rhombohedral LaY3HfZr3O14 (R-3m, No. 166) was studied in r2SCAN meta-GGA, where its alloy formation enthalpy from the R-3m parent compounds LaY3Hf4O14 and LaY3Zr4O14 equals -0.291 meV per atom.